Computed values

| Formula | Symmetry | Method | Perceptual lightness L* | CIELAB a* (+ red, − green) | b* | CIELAB chroma C* |
|---|---|---|---|---|---|---|
| Ca2AgGa7 | P-4m2 | r2SCAN | 81 | 0.00 | -3 | 3 |
| Ga2Ag4Mg3 | C2/m, #12 | r2SCAN | 87 | -1 | -4 | 4 |
| Y3ZrPt12 | P4/mmm | r2SCAN | 82 | -2 | -3 | 4 |
| CuHf4N2 | Cmcm, #63 | r2SCAN | 74 | 1 | 0.00 | 1 |
| Cu6MgCa12 | Im-3, #204 | r2SCAN | 87 | -4 | 12 | 13 |
| Bi4AgLa2 | P-4m2, #115 | r2SCAN+rVV10 | 71 | 0.00 | -2 | 2 |
| In2AgCu2MgY3 | Amm2, #38 | r2SCAN | 79 | 1 | 5 | 5 |
| SnZnHf4N2 | P-6m2, #187 | r2SCAN | 77 | 2 | 1 | 2 |